Formula & Case & Method & Remark & O 1s XPS binding energy shift (initial-state approximation) referenced to the mean of all O sites in the defect-free film [eV] & O 1s BE shift (initial state only, same atom, defective minus pristine) [eV] \\
\hline
InGaZnO4 (amorphous, quench rate = 270 K/ps) & O atom (bonded to 3 In and 1 Zn; 3.08 Å from the defect) at an O vacancy holding one H (charge +1; as H on metal; the missing O was bonded to 1 In and 2 Zn; nearest metals Zn at 1.8 Å, In at 2.2 Å, Zn at 2.3 Å, In at 2.8 Å and Ga at 3.1 Å) & r2SCAN meta-GGA & not checked against measurements; a learned potential made the glass; includes a lasting rearrangement of the glass; without the cell's charged background, about 0.2 eV higher per unit of positive charge; with the core hole its sign may differ & 0.57 & 0.35 \\